Calculated properties

According to DFT-HSE06, B on Si's site with added H near the interface of nitrided SiO2 on the polar faces of 4H-SiC (d = 3.7 Å into 4H-SiC, interface 1, 4H-SiC (0001) (Si face)/nitrided SiO2) (remark: one site in one model; shallow levels aren't counted) has an energetically favoured defect charge q throughout the energy gap of 4H-SiC of 0.00 e.

At the r2SCAN with a full core hole level, an O atom (neighbours Ga at 1.86 Å (which has 4 O), Zn at 1.94 Å (4 O), Zn at 2.01 Å (4 O), In at 2.32 Å (6 O)) in amorphous In-Ga-Zn oxide (In:Ga:Zn = 1:1:2) (defect-free, quenched sample 7, 1 eV broadening, energy scale calibrated to ZnO's measured peak) (remark: not checked against measurements; a learned potential made the glass) shows an O K-edge absorption cross section at the 1st of 2 peaks of 1.20 Mb and a X-ray absorption cross-section σ at the 2nd of 2 O K-edge peaks of 1.16 Mb.

According to DFT-PBEsol, the band of the Ga-O stretch of OH bonded to Ga (mixed with the bend of OH bonded to two Zn; the lower in wavenumber of 2 such; 2 modes per cell) at the reacting site before the step O-H* + MoO2Cl2 → O-MoO2Cl* + HCl on amorphous InGaZnO4 with 6.9 OH per nm² (1.2 nm² cell) (remark: one small patch, and a learned potential made the glass) has an average length of the stretching bonds of 1.829 Å.

At the DFT-r2SCAN level, dissolved K in RhAl (Pm-3m) (rich limits set by the pure elements or spontaneous vacancies, ignoring other compounds) (remark: this method missed its lab check; may not be converged with the cell's size; this route is in doubt) shows a Rh-rich equilibrium activation enthalpy of diffusion via V_Rh, with its most stable site as the zero of energy of 8.41 eV and an equilibrium activation energy Q for diffusion via Rh vacancies in the Al-rich limit, measured from its lowest-energy site of 3.09 eV.

At the DFT-PBEsol level, an ordered alloy with phosphorus at a site fraction x = 1/16 on the copper sublattice of Cu (Fm-3m) (neutral Cu15P cell, space group Im-3m) shows an average cell edge a reduced to the host unit cell of 3.568 Å.

According to DFT-r2SCAN, LiTaO3 (R3c) (LiNbO3-type structure, in biaxial tension in (11-20), equal strains in the plane, free along its normal) (remark: past the first instability in r2SCAN) has a length of the most stretched Li–O bond at 8% biaxial strain of 2.575 Å, a length of the most stretched Li–O bond at 10% biaxial strain of 2.810 Å, a length of the most stretched Li–O bond at 12% biaxial strain of 2.982 Å, a length of the most stretched Li–O bond at 14% biaxial strain of 3.132 Å, a length of the most stretched Li–O bond at 15.2% biaxial strain of 3.210 Å and a length of the most stretched Li–O bond at 16% biaxial strain of 3.278 Å.

According to r2SCAN+rVV10//rev-vdW-DF2, the reaction Rh(EtCp)(chd)* → Rh(chd)* + (EtCp)* on Rh(211) precovered with 1.1 (EtCp) per nm² (1.78 nm² cell, chd: 1,3-cyclohexadiene) (remark: the same calculation in rev-vdW-DF2 missed its lab check on clean surfaces' barriers; DFT didn't follow the whole path; the slab's lower magnetic state isn't used; the clean surface's value is doubtful) has a ΔE_a,app (covered − clean), with gas-phase reference states of 0.33 eV.

At the TASK level, interstitial Si near the interface of Si4O5N2 on Si(001) (1.2 Å into the Si from interface 1, bonded to 1 N + 1 O + 1 Si at charge +2, bonded to 1 N + 3 Si at charge 0) (remark: one site in one model; shallow levels aren't counted) shows a stable charge state at the Si VBM of 1 e and a defect charge state with the Fermi level at the Si conduction band edge of 0.00 e.

According to RPBE//r2SCAN+rVV10, the reaction Mg-O-H* + AlMe3 → Mg-O-AlMe2* + CH4 (next cycle's ligand exchange; following O-H* + MgCp2 → O-Mg(C5H5)* + CpH and then O-Mg(C5H5)* + H2O → O-Mg(OH)* + CpH; the grafted Mg is bonded to two O and one OH of the surface) on α-cristobalite SiO2(101) surface with 4.9 single silanol groups/nm² (simulation box cross-sectional area: 1.63 nm2) (remark: not checked against measurements; includes a rearrangement of the surface; other bonds change too; the reference surface relaxed to a lower form; the starting fragment isn't quite the equation's; the surface rearranged as it relaxed) has a ΔE_ads of the pre-reaction complex (negative when bound) of -0.67 eV.

According to DFT-HSE06, V_O defect in amorphous In-Si-Zn oxide, In/Si/Zn = 3/1/2 (remark: a learned potential made the glass; probably too shallow; leaves out levels buried in the valence band; some of its traps are shallow in r2SCAN, and may ionise in a larger cell) has a σ of the occupied KS defect level over sites, charge 0 of 0.37 eV.

At the r2SCAN ΔSCF on r2SCAN+rVV10 geometries level, a Hf atom (bonded to 4 Cl, and to 2 O of the surface) of intact adsorbed HfCl4 on hydroxylated α-Al2O3(0001) surface with 5.1 terminal and 5.1 bridging OH groups per nm² (areal coverage of 0.73 per square nanometer) (remark: not checked against measurements; a bond of the surface opens; less sure for a transition metal in a compound) shows a Hf 4f7/2 core-level shift with respect to Hf bound to 4 Cl atoms in gaseous HfCl4 of -0.65 eV, an initial-state contribution to the hafnium 4f7/2 chemical shift from hafnium with 4 bonded chlorine neighbours in HfCl4 vapour of 0.27 eV and a final-state component ΔE_final of the Hf 4f7/2 shift from Hf bonded to 4 Cl in HfCl4 gas of -0.92 eV.

According to RPA@PBEsol//r2SCAN+rVV10, the reaction HBr(g) → HBr(surface, split or whole) on SrO-ended tetragonal SrTiO3(001) after HBr adsorption at 5.0 per nm² on the bare surface (periodic surface cell, 1.21 nm² in area) (remark: not checked against measurements; a rebuilt layer, which a real surface needn't reach) has a cumulative average reaction energy up to this coverage, starting from zero of -2.10 eV.